| crystal | symmetry | case | functional | remark | result |
|---|---|---|---|---|---|
| cristobalite-like GeSe2 | I-42d | Co on Ge's site, in the growth that favours it most, with chemical potentials relative to the elements of -0.5 eV for Co and -0.27 eV for Ge | r2SCAN+rVV10 with HSE06 band edges | the defect may not keep this charge in a larger cell; not checked against measurements | formation energy with Fermi level at valence band top (charge +2) 1.50 eV |
| tetragonal hafnium oxide | - | Ni on the Hf site, with the pure elements as reservoirs | HSE06 | a hybrid suits this metal reservoir poorly; not checked against measurements | formation energy with Fermi level at valence band top (charge -2) 13.38 eV; formation energy with Fermi level at valence band top (charge -3) 18.24 eV; formation energy with Fermi level at valence band top (charge -4) 23.85 eV |